Simulation summary

[PBE0] chalcopyrite SnZnP2, (110) plane strained biaxially by +2%: computed bandgap energy = 1.99 eV; vs measured: unstrained SnZnP2 (I-42d): band gap = 1.66 eV
[r2SCAN+rVV10] ZrSn2S4Te2 (#164), pressure: 6 GPa: computed bandgap energy = 0.00 eV
[SCAN] GaCo2Nb2Sb (#122): computed bandgap energy = 1.04 eV
[HSE06] Ti3Ru3IrPt2Sn3 (Imm2), +2.25% uniaxial strain along [100]: computed bandgap energy = 0.00 eV
[WC] Au2YMg (#38): computed bandgap energy = 0.00 eV
[WC] Zn2Hg2S3Se (#160), at the lattice parameters of Cd2Zn2S3Se: computed bandgap energy = 0.29 eV
[B3PW91] NbKS3 (#38) (remark: doubtful: the step to a band edge, which was taken from another method's bands, may not hold here): computed bandgap energy = 0.96 eV
[HSE06] Ga6RuBa (#123): computed bandgap energy = 0.00 eV
[r2SCAN] L12 SnPt3, under uniaxial strain of -2% in the [111] direction: computed bandgap energy = 0.00 eV
[AM05] Mn2ScBa3O9 (#164): computed bandgap energy = 0.00 eV
[AM05] W2CrMn (Fm-3m): computed bandgap energy = 0.00 eV
[r2SCAN] Ga5AlSb3As3 (P3m1): computed bandgap energy = 0.00 eV